{"compound": "Bi5 Er8 Pb3 Te24", "space_group": "No. 8", "method": "r²SCAN+rVV10", "formation energy per atom [eV per atom]": -0.93}
{"compound": "W3ReGa", "space_group": "P4/nmm", "method": "r2SCAN", "formation energy per atom [eV per atom]": -0.05}
{"compound": "O5 V2", "space_group": "No. 9", "experiment": "O5 V2 (Pmmn): formation enthalpy -373 kcal/mol (298 K)", "method": "r²SCAN+U", "formation energy per atom [eV per atom]": -2.28}
{"compound": "La2 S3", "space_group": "No. 122", "experiment": "La2 S3 (phase not stated): formation enthalpy -2.662 eV/atom (298 K)", "method": "r²SCAN+rVV10", "formation energy per atom [eV per atom]": -2.52}
{"compound": "Al1 Co1 La1 O6 Y1", "space_group": "No. 7", "method": "r2SCAN", "formation energy per atom [eV per atom]": -3.08}
{"compound": "Bi3 Br4 Mg2", "space_group": "No. 143", "method": "r²SCAN+rVV10", "formation energy per atom [eV per atom]": -1.10}
{"compound": "LiNiVO4", "space_group": "Imma", "method": "r2SCAN", "formation energy per atom [eV per atom]": -2.20}
{"compound": "KSc8Ta4C8Cl8", "space_group": "R-3m", "method": "r2SCAN", "formation energy per atom [eV per atom]": -1.55}
{"compound": "Cs2CuSbSe4", "space_group": "I-4", "method": "HSE06", "formation energy per atom [eV per atom]": -0.75}
{"compound": "layered LiCrO2", "space_group": "No. 166", "method": "r2SCAN", "formation energy per atom [eV per atom]": -2.44}
{"compound": "Be4 Li5 Mo8 N32 Si12", "space_group": "No. 12", "method": "r²SCAN+rVV10", "formation energy per atom [eV per atom]": -1.10}
{"compound": "Er6 Ge2 Mg1 S14", "space_group": "No. 143", "method": "r2SCAN", "formation energy per atom [eV per atom]": -1.81}